First-principles data

## (-121) twin grain boundary in monoclinic ZrO<sub>2</sub>
r2SCAN meta-GGA results
remark: a lower structure may exist
shortest O-O distance: 2.34 Å
shortest O–Zr separation: 1.96 Å
shortest Zr-Zr distance: 2.99 Å